Computed values

Within MACE-MPA-0 (machine-learned potential), the (10-10) surface of PtAl4Si (space group R-3m) (6.1 Å film) is found to have a surface energy σ of 1.16 J/m2.
The (001) surface of CsYbI3 (space group Pnma) (16.6 Å film) was studied in r2SCAN, where its surface energy σ equals 0.21 J/m2.
Within LDA, the SnPb₄Se₅(1 0 0) surface (space group C2/m, #12) (12.4 Å thick layer) (remark: doubtful: it includes the strain energy of another functional's geometry) is found to have a surface energy σ of 0.54 J/m2.
The (11-20) surface of NiAuSnBi (space group P3m1) (6.3 Å film) was studied in HSE06 (remark: doubtful: it includes the strain energy of another functional's geometry), where its surface energy σ equals 0.78 J/m2.